Simulation summary

Within PBEsol, the (11-20) surface of W2MoTaN4 [P3m1] (7.2 Å film) (remark: doubtful: it includes the strain energy of another functional's geometry) is found to have a specific surface energy of 2.98 J m-2. Within PBEsol, Al2N3Y(110) [Cmc2_1, No. 36] (film 15.0 angstroms in thickness) is found to have a specific surface energy of 1.73 J m-2. Within MS2, hexagonal close-packed lutetium(0001) (film 10.9 angstroms in thickness) (remark: doubtful: it includes the strain energy of another functional's geometry) is found to have a specific surface energy of 1.31 J m-2. The (010) surface of InGa2AlP4 [Cm] (7.9 Å film) was studied in PBE, where its specific surface energy equals 0.69 J m-2. Within PBE+D3(BJ), the (11-20) surface of Cd2SeTe [P3m1] (9.1 Å film) (remark: doubtful: it includes the strain energy of another functional's geometry) is found to have a specific surface energy of 0.33 J m-2. Within PBEsol, Pb2Pd(101) [I4/mcm, No. 140] (film 6.7 angstroms in thickness) is found to have a specific surface energy of 0.68 J m-2. Within LDA, MnP-type nickel monosilicide(001) [Pnma, No. 62] (film 5.6 angstroms in thickness) is found to have a specific surface energy of 2.33 J m-2. Within PBEsol, AsLiMn(100) [P4/nmm, No. 129] (film 9.6 angstroms in thickness) (remark: not the ground state) is found to have a specific surface energy of 0.87 J m-2.